Calculated properties

gas-phase insertion MoCp2Cl2 + SiH2 → Mo(SiH2Cl)Cp2Cl
functional: transition-state theory with Eckart tunneling on r²SCAN-D4//ωB97X-D3(BJ)
remark: the same calculation in ωB97M-V missed its lab check on rates; spin-contaminated; overstated, as the saddle lies below the reactants; may be far slower at low pressure
log10 of the bimolecular rate constant in cm³/(molecule·s) at 100 °C (high-pressure limit): -9.4
log10 of the bimolecular rate constant in cm³/(molecule·s) at 200 °C (high-pressure limit): -9.4
log10 of the bimolecular rate constant in cm³/(molecule·s) at 300 °C (high-pressure limit): -9.7
log10 of the bimolecular rate constant in cm³/(molecule·s) at 400 °C (high-pressure limit): -10.2

orthorhombic Pca2₁ ZrO2, lattice-matched to the polar phase's (101) plane under -2% biaxial strain, in its own preferred orientation by energy
functional: HSE06 on r²SCAN+rVV10 geometries
remark: not checked against measurements
energy difference from the polar Pca2_1 film, E − E_film(Pca2_1): 0.0 meV per formula unit

a shorted capacitor of tetragonal (P4mm) KNbO3 (001) between Pt(001) electrodes, 16 cation planes thick, ending in NbO2 below and KO above, fcc Pt strained to fit the film, abrupt single-domain model, polarized toward the top interface, reached by spontaneous reversal from the opposite polarity
functional: PBEsol on r²SCAN+rVV10 geometries
remark: the same calculation in HSE06 missed its lab check; a band edge is near the Fermi level in r2SCAN+rVV10, so carriers may spill into the film
conduction-band offset from the electrode Fermi level (P away from the interface): -0.08 eV
electron SBH at the interface on the head side of the polarization vector: -0.07 eV
EF − EV at the interface that the polarisation points away from: 1.63 eV
EF − EV at the interface that the polarisation points towards: 1.62 eV

gaseous bis(cyclopentadienyl)ruthenium (RuCp2), C atom (bonded to H, 2 C and Ru; one of 10 alike), isolated, in vacuum
functional: all-electron r²SCAN ΔSCF on r²SCAN+rVV10 geometries
remark: its lab check passed, but lacked some of these elements
C 1s BE shift from C with 4 bonded H neighbors in CH4 vapor: -0.77 eV